DFT results

We ran r2SCAN meta-GGA on the (001) surface of Ti3Cr2N5 [Immm] (14.6 Å film) and found that its avg. NN distance r_NN is 2.053 Å, its slab thickness between the outermost nuclei is 13.32 Å and its minimum atomic pair distance r_min is 1.983 Å.
When a (100)-oriented film of CaScSe2 (~8 Å thick ({110} of the parent cubic lattice), outermost Ca replaced by Mg) is calculated with DFT (PBEsol), the avg. NN distance r_NN is 2.596 Å, the distance between the outermost atomic planes is 6.478 Å and the separation between a replacement atom and the closest atom in the rest of the thin film is 2.529 Å.